KNa2P3O6N3H3·2H2O (P-1, #2) / r2SCAN / heat of formation: -1.51 eV atom⁻¹
RhIrAl2 (Fm-3m, #225) / r2SCAN / heat of formation: -1.11 eV atom⁻¹
Sc3Co2 (C2/m, #12) / r2SCAN / heat of formation: -0.13 eV atom⁻¹
Cs2PaSnTe4 (P2/m, #10) / r2SCAN+rVV10 / heat of formation: -1.02 eV atom⁻¹
La4Ag3Zn (Pmm2, #25) / r2SCAN / heat of formation: -0.26 eV atom⁻¹
Ca4Ag2ZnGa (R-3m) / r2SCAN / heat of formation: -0.32 eV atom⁻¹
ScMn4Si2 (Cmmm) / r2SCAN / heat of formation: -0.37 eV atom⁻¹
BaHgSiS4 (Ama2, #40) / r2SCAN+rVV10 / heat of formation: -1.20 eV atom⁻¹
C5H9ClI5N5O (P-1, #2) / r2SCAN+rVV10 / heat of formation: -0.29 eV atom⁻¹
Sc4In (I4/mmm) / r2SCAN / heat of formation: -0.21 eV atom⁻¹
RbMnUSe3 (Cmcm) / r2SCAN+rVV10 / heat of formation: -1.41 eV atom⁻¹
CaNi2Al10 (Cmcm, #63) / r2SCAN / heat of formation: -0.31 eV atom⁻¹